Calculations on CH2N on Ni(111) with rev-vdW-DF2 (remark: this method missed its lab check) yield a formation energy taking CH4(g), NH3(g) and H2(g) as reference states of 1.09 eV. Calculations on a substitutional Re impurity (ReSi) in diamond cubic Si (spin magnetic moments of 1 and 0 μB in charge states 0 and -1, respectively) with DD-r2SCAN yield a mass-weighted displacement ΔQ between charge states 0 and -1 of 0.57 amu^½ Å and a maximum ionic displacement between the 0 and -1 charge states of 0.03 Å. With optB88-vdW//rev-vdW-DF2, we obtain for nickel–ligand bond scission Ni(CH3N(CH3)CH2C(CH3)O)* → Ni* + CH3N(CH3)CH2C(CH3)O* on Al/Ni-terminated NiAl(110) (remark: the same calculation in rev-vdW-DF2 missed its lab check) an activation barrier relative to the adsorbed reactant of 1.00 eV. With PBE0-D3(BJ)/SMD//B3LYP-D4 with no outer waters, we obtain for the aqueous conversion of [Co(SO4)(OH)(H2O)4]⁻ (octahedral, quartet, ligand bound by 1 sulfuryl O) to [Co(SO4)(OH)(H2O)3]⁻ (trigonal bipyramidal, quartet, ligand bound by 1 sulfuryl O) (balanced by liquid water; ligand, in any protonation state: sulfate) (remark: not checked against measurements) a Gibbs energy change under standard-state conditions at 25 °C of -1.8 kJ/mol. With transition-state theory with Eckart tunneling on PBE0-D3(BJ)//ωB97X-D3(BJ), we obtain for the vapor-phase ligand metathesis of CuCl with AlH(CH3)2 giving CuH and Al(CH3)2Cl (remark: not checked against measurements; in ωB97M-V at 300 °C it's limited by collisions, so only an upper bound; overstated, as the saddle lies below the reactants; the pair may be trapped as a complex) a log₁₀ of the rate coefficient in cm³ molecule⁻¹ s⁻¹ at 100 °C in the high-pressure limit of -9.4, a log₁₀ of the rate coefficient in cm³ molecule⁻¹ s⁻¹ at 200 °C in the high-pressure limit of -9.4, a log₁₀ of the rate coefficient in cm³ molecule⁻¹ s⁻¹ at 300 °C in the high-pressure limit of -9.3 and a log₁₀ of the rate coefficient in cm³ molecule⁻¹ s⁻¹ at 400 °C in the high-pressure limit of -9.3. Calculations on the elementary step N2H4* → 2 NH2* over Rh(111) in the presence of 1.3 coadsorbed acac ligands per nm² (1.57 nm² cell, acac: acetylacetonate) with optB88-vdW//rev-vdW-DF2 (remark: the same calculation in rev-vdW-DF2 missed its lab check on clean surfaces' barriers; the clean surface's cell may differ in width) yield a difference in gas-referenced transition-state energy between the covered and clean surfaces (covered − clean) of -0.15 eV. Calculations on hexagonal RbAu5 (space group P6/mmm, no. 191) (crystal structure from r2SCAN) with r2SCAN yield a Fermi velocity averaged over the Fermi surface of 9.90 ×10⁵ m/s. Calculations on the band of the scissor of NH2 bonded to Al (4 modes per cell) at the reacting site after the step N-H* + HfCl4 → N-HfCl3* + HCl on (10-10) surface of AlN with one NH2 group bonded to each outermost aluminum and one hydrogen atom to each outermost nitrogen (cell area 0.9 nm²) with r2SCAN+rVV10 (remark: noisy force constants; the product may have lower forms) yield a lowest harmonic frequency in the band of 1560 1/cm and a harmonic wave number of the uppermost mode in the band of 1594 1/cm. Calculations on cyclo[C(CHC)CHCHCHCH]* + * → cyclo[C(CC)CHCHCHCH]* + H* over Mo(110) with rev-vdW-DF2 (remark: not checked against measurements) yield a reaction energy relative to isolated adsorbed species, without coadsorbate interactions of -0.19 eV. Calculations on HfI4 adsorbate on the clean (110) surface of tungsten (intact molecule, surface coverage 0.88 nm^-2) with r2SCAN+rVV10 (remark: this method missed its lab check; partly dissociated, with a bond stretched by over 18%) yield an adsorbate binding energy E_b (more negative = stronger binding) of -5.54 eV. With RPBE//rev-vdW-DF2, we obtain for c-C(CH2CH2)CH(O)CHCHCHCH/Ru(10-11) (remark: the same calculation in rev-vdW-DF2 missed its lab check) a formation energy taking CH4(g), H2O(g) and H2(g) as reference states of 9.36 eV. Calculations on interstitial H near the interface of amorphous SiO2 on amorphous InGaZnO4 (model 2) (depth of 3.5 Å in amorphous InGaZnO4 from interface 2, 1 O neighbor(s) in charge state +1, 1 Ga and 1 In neighbor(s) in charge state -1, E_F = E_VBM of a-InGaZnO4, referenced to molecular H2) with HISS (remark: one site in one model; a charge may be bound only by the small cell; not checked against measurements) yield an E_f (q = 0) of 3.30 eV. With r2SCAN ΔSCF on r2SCAN+rVV10 geometries, we obtain for a surface O atom (bonded to Zn, and to Ta of the adsorbate; 0.3 Å below the adsorbate-free surface's top heavy atom) beside reacted Ta(NMe2)5 (split into C8H24N4Ta (on Ga and O) and C2H6N (on Ga)) on bare a-InGaZnO4 (adsorbate coverage of 0.86 per nm²) (remark: its lab check passed, but had no case like this; one small patch, and a learned potential made the glass; other products may be lower) an O 1s core-electron binding energy (CEBE) from the adsorbate-free substrate's vacuum level on a scale anchored to one measured line of 535.66 eV, an oxygen 1s core-electron binding energy shift (ΔCEBE) from the same level in the substrate of -0.38 eV, an initial-state part of BE(O 1s) − BE(substrate O 1s) of -0.21 eV and a final-state (screening) contribution to the O 1s binding energy shift from the substrate line of -0.17 eV. With RPBE//r2SCAN+rVV10, we obtain for an inhibitor layer of aniline (bound by aniline → C6H6N* + ½ H2) on Cu(111) (clean surface) (1.48 nm² supercell) (remark: r2SCAN+rVV10 missed its lab check on layers' densities and losses; the full layer is unfavourable at 200 °C and 100 Pa) a saturation coverage θ_sat (filled until no sites remain or further molecules gain over 0.5 eV less than the first) of 4.0 molecules per nm². Calculations on RuO4 adsorbed on a full inhibitor layer of acetic acid (bound by AcOH + OH* → C2H3O2* + H2O; 0.7 per nm²) on methyl-terminated amorphous SiO2 with residual OH (2.8 Si-CH3 and 1.4 OH per nm²), a model of SiOCH (supercell area 1.45 nm², p_gas = 10 Pa) with transition-state theory on HSE06-D3(BJ)//r2SCAN+rVV10 (remark: not checked against measurements; one patch of a glass that a learned potential made; the slab may have a lower form; with estimated vibrations) yield a log10 of the equilibrium site occupancy (fraction of sites) by the intact molecule at 250 °C, neglecting reactions of -5.8. With LAK + Boltzmann transport with a constant mean free path, we obtain for low-temperature triclinic IrTe2 (r2SCAN-optimized geometry with lattice parameters a < b < c) (remark: not checked against measurements; without dispersion, so weakly bound layers or chains may lie too far apart) a transverse ordinary magnetoresistance Δρ/ρ_0 (three-axis mean, B × mean free path = 100 T·nm) of 3.2 %, a transverse ordinary magnetoresistance Δρ/ρ_0 (three-axis mean, B × mean free path = 1000 T·nm) of 81 %, a three-axis-averaged longitudinal orbital magnetoresistance at Bλ = 100 T·nm of 1.6 % and a three-axis-averaged longitudinal orbital magnetoresistance at Bλ = 1000 T·nm of 28 %. Calculations on wurtzite Al0.67Sc0.33N with Y on 16.7% of the cation sites (stress-free, one quasi-random Al24Sc16Y8N48 cell) with r2SCAN+rVV10 yield a cell volume normalised by the number of cation sites of 25.12 Å³, an axial ratio of 1.471 and a u_avg (wurtzite internal parameter) of 0.4088. With transition-state theory on HSE06-D3(BJ)//r2SCAN+rVV10, we obtain for the ligand transfer F* + HCl → Cl* + HF, which hands Cl to a top Li atom (originally bonded to 5 F) on LiF(100) (1.18 nm² cell) (remark: r2SCAN+rVV10 missed its lab check on barriers; a lower path may exist) a log10 of the rate in s⁻¹ at which a free site reacts over the barrier with the gas at 1 Torr, 150 °C of -2.5, a log10 of the rate in s⁻¹ at which a free site reacts over the barrier with the gas at 1 Torr, 250 °C of -1.5, a log10 of the rate in s⁻¹ at which a free site reacts over the barrier with the gas at 1 Torr, 350 °C of -0.8, a log10 of the surface reaction rate constant in s⁻¹ at 150 °C, from the adsorbed state of 3.0, a log10 of the surface reaction rate constant in s⁻¹ at 250 °C, from the adsorbed state of 4.7 and a log10 of the surface reaction rate constant in s⁻¹ at 350 °C, from the adsorbed state of 5.9. Calculations on the reaction of the OH⁻ anion with InCl2(H2O)–SbH2 (model compound for InSb) that cleaves the In–Sb linkage in water (reactants plus 3 explicit H2O, etchant conc. 1 M, hydrolysis route) with PBE0-D3(BJ)/SMD//B3LYP-D4 (remark: this method missed its lab check; no saddle was found, so a constrained structure stands in for it; includes the metal's uptake of water; the metal may hold too few waters) yield a Gibbs energy of the first transition state relative to the separated reactants (In-Sb breaks, 25 °C) of 86.8 kJ/mol. Calculations on the gas-phase reaction Ru(EtCp)Me(CO)2 → RuMe(CO)2 + EtCp with ωB97M(2)//PBE0-D3(BJ) (remark: not checked against measurements; far from the other functionals) yield a bond dissociation enthalpy, ΔH_298 of 466.6 kJ/mol. Calculations on the gas-phase ion-pair formation e⁻ + BH(OMe)2 → B(OMe)2⁺ + H⁻ + e⁻ with CCSD(T)//ωB97X-D3(BJ) (remark: not checked against measurements) yield a thermochemical threshold at 0 K of 9.88 eV. With r2SCAN, we obtain for an O atom (bonded to 2 In and 1 Ga; 3.38 Å from the defect) at interstitial H (charge -1; as a hydroxyl; nearest metals Ga at 2.4 Å, In at 2.6 Å, In at 2.7 Å, Ga at 2.8 Å and Ga at 2.9 Å) in indium gallium oxide (amorphous, 1 In per 1 Ga) (remark: such values missed their lab check; a learned potential made the glass; the structure isn't a minimum in HSE06; metals trap two of the electrons, and in HSE06 such forms are almost never as stable as charge +1; includes a lasting rearrangement of the glass) a NQCC C_Q for ¹⁷O of 5.25 MHz and a η (EFG) of 0.12. Calculations on a surface Hf atom (bonded to 4 F and O, and to 2 N of the adsorbate; 0.1 Å below the adsorbate-free surface's top heavy atom) beside intact adsorbed SiMe2(NMe2)2 on fluorinated monoclinic HfO2(-111) with a surface F density of 18.3 × 10¹⁴ cm⁻² (adsorbate coverage of 0.76 per nm²) with HSE06 ΔSCF on r2SCAN+rVV10 geometries (remark: its lab check passed, but had no case like this; the surface is metastable, as it has a lower form; its calibration, in a metal, may not carry over; a bond of the surface opens; less sure for a transition metal in a compound) yield a Hf 4f7/2 core-electron binding energy (CEBE) from the adsorbate-free substrate's vacuum level on a scale anchored to one measured line of 25.05 eV. Calculations on gaseous Cu(NMe2)2 (name: bis(dimethylamido)copper) with binary-encounter-Bethe (BEB) theory on Hartree-Fock orbitals with an ωB97M-V threshold (remark: not checked against measurements; its ionization threshold is unsure; Hartree-Fock's electronic state may differ from DFT's) yield a total electron-impact ionization cross section Q_ion(8 eV) of 0.434 Å², a total electron-impact ionization cross section Q_ion(10 eV) of 1.11 Å², a total electron-impact ionization cross section Q_ion(12 eV) of 1.86 Å², a total electron-impact ionization cross section Q_ion(15 eV) of 3.40 Å², a total electron-impact ionization cross section Q_ion(20 eV) of 7.05 Å² and a total electron-impact ionization cross section Q_ion(30 eV) of 12.7 Å². With HSE06, we obtain for a Si atom (bonded to 3 Si at 2.31 to 2.35 Å; 0.0 Å from the defect's centre; 0.8 Å into the Si from the Si/SiO2 interface at the channel's upper face) at a Si dangling bond (backed by three Si) (charge 0; spin moment 1 μB; 0.8 Å into the Si from the Si/SiO2 interface at the channel's upper face) in a stack of HfO2/SiO2 on Si(001) (model 2) (remark: one small model of the interface) a Si IAO charge (ground state) of -0.04 e. With scalar-relativistic MP2, we obtain for an isolated system of one neutral chromium atom and one neutral iridium atom (lowest state found, E(AB) − E(A) − E(B)) (remark: not checked against measurements) an interatomic potential at 0.4 Å of 4616.1 eV, an interatomic potential at 0.45 Å of 3225.6 eV, an interatomic potential at 0.5 Å of 2319.1 eV, an interatomic potential at 0.6 Å of 1263.4 eV, an interatomic potential at 0.7 Å of 697.5 eV and an interatomic potential at 0.8 Å of 391.8 eV. Calculations on Hf0.5Zr0.5O2:Ca (Pca2₁, 3.12% cation-site substitution, 1.56% of O sites vacant for charge balance) (0 GPa, Zr16Hf15CaO63 quasirandom supercell, single configuration) with LDA (remark: not checked against measurements) yield a mean optical dielectric constant of 5.26. With scalar-relativistic CCSD(T), we obtain for an isolated pair of neutral Se and Pd atoms (lowest electronic state found, relative to the separate atoms) (remark: not checked against measurements) an interatomic potential at 1 Å of 174.6 eV, an interatomic potential at 1.1 Å of 106.8 eV, an interatomic potential at 1.2 Å of 65.38 eV, an interatomic potential at 1.3 Å of 39.73 eV, an interatomic potential at 1.4 Å of 23.71 eV and an interatomic potential at 1.5 Å of 13.57 eV. With r2SCAN-D4//ωB97X-D3(BJ), we obtain for the gas-phase reaction Al(CH3CH(CH3)O)(CH3)2 + Si(NH2)4 → Al(NHSi(NH2)3)(CH3)2 + CH3CH(CH3)OH (second reactant: a molecular model of an amino group; surface modeled: silicon nitride) (remark: not checked against measurements; the saddle lies below the separated products) a ΔH‡ (298 K, singlet path, vs. separated reactants) of -43.6 kJ/mol. When SiC (4H, P63mc) is measured, the defect level above the valence band is 267 meV, or 0.267 eV (for Ga, acceptor, cubic site, photoluminescence). Calculations on a Ga-on-Si substitution (GaSi) in 4H-SiC (space group P6_3mc, no. 186) (minimum-energy configuration at every charge state) with HSE06 (remark: not checked against measurements) yield an acceptor level (0/-) above E_v of 0.31 eV, a dε(0/-1)/dP, referenced to the VBM of 1 meV/GPa and a pressure coefficient of the (0/-1) transition level relative to the conduction band, as depth below the CBM of 1 meV/GPa. With r2SCAN + one-dimensional multiphonon theory with HSE06 coupling, we obtain for a N vacancy adjacent to the H interstitial (V_N–H_i) in wurtzite GaN (spin magnetic moments of 1 and 0 μB in charge states +1 and 0, respectively) (remark: one charge is never the lowest (negative U); near or past the s-wave limit, so it only shows fast capture; such values missed their lab check badly, and real capture can be far faster) a σ_n(T = 300 K) for direct multiphonon capture of an electron at a defect of charge +1 of 5.4e-13 cm². With DLPNO-CCSD(T)/CBS//B3LYP-D4 plus ωB97M-V/SMD solvation, we obtain for the combined attack of HF and H3O⁺ on a B(OH)2-NHSiH3 cluster representing SiBN with B–N bond rupture in aqueous medium (3 additional explicit water molecules, 1 M preassociated etchant, associative pathway) (remark: this method missed its lab check) a free energy of activation ΔG_act (25 °C, max. rise from reactants or any prior minimum) of 38.2 kJ/mol and a log10 of the Eyring rate constant per bond (s⁻¹) at 25 °C and 1 M preassociated etchant of 6.1.